{"formula": "amorphous Hf-La-Al-O (cation ratio Hf:La:Al = 56:23:21)", "xc": "r²SCAN+rVV10", "remark": "a learned potential made the glass; this method failed its lab check; its conductivities tend to be low", "k_AF (T = 300 K) [W/(m·K)]": 0.791, "thermal diffusivity α at room temperature [mm²/s]": 0.329}
{"formula": "amorphous Sb24Ge14Te62", "xc": "r²SCAN+rVV10", "remark": "a learned potential made the glass; this method failed its lab check; its conductivities tend to be low", "k_AF (T = 300 K) [W/(m·K)]": 0.152, "thermal diffusivity α at room temperature [mm²/s]": 0.129}
{"formula": "amorphous Zr90Ta10 oxide", "xc": "r²SCAN+rVV10", "remark": "a learned potential made the glass; this method failed its lab check; its conductivities tend to be low", "k_AF (T = 300 K) [W/(m·K)]": 0.999, "thermal diffusivity α at room temperature [mm²/s]": 0.400}
{"formula": "amorphous (Zr0.63Si0.29Hf0.08)O2", "xc": "r²SCAN+rVV10", "remark": "a learned potential made the glass; this method failed its lab check; its conductivities tend to be low", "k_AF (T = 300 K) [W/(m·K)]": 0.867, "thermal diffusivity α at room temperature [mm²/s]": 0.374}
{"formula": "amorphous In66Al16Ga11Sn7 oxide", "xc": "r²SCAN+rVV10", "remark": "a learned potential made the glass; this method failed its lab check; its conductivities tend to be low", "k_AF (T = 300 K) [W/(m·K)]": 0.730, "thermal diffusivity α at room temperature [mm²/s]": 0.299}
{"formula": "amorphous Ti-Si-La-O (cation ratio Ti:Si:La = 52:30:18)", "xc": "r²SCAN+rVV10", "remark": "a learned potential made the glass; this method failed its lab check; its conductivities tend to be low", "k_AF (T = 300 K) [W/(m·K)]": 0.881, "thermal diffusivity α at room temperature [mm²/s]": 0.390}
{"formula": "amorphous Ti-Si-Ta-O (cation ratio Ti:Si:Ta = 44:33:23)", "xc": "r²SCAN+rVV10", "remark": "a learned potential made the glass; this method failed its lab check; its conductivities tend to be low", "k_AF (T = 300 K) [W/(m·K)]": 0.775, "thermal diffusivity α at room temperature [mm²/s]": 0.365}
{"formula": "amorphous Ta-La-Al-O (cation ratio Ta:La:Al = 60:23:17)", "xc": "r²SCAN+rVV10", "remark": "a learned potential made the glass; this method failed its lab check; its conductivities tend to be low", "k_AF (T = 300 K) [W/(m·K)]": 0.686, "thermal diffusivity α at room temperature [mm²/s]": 0.306}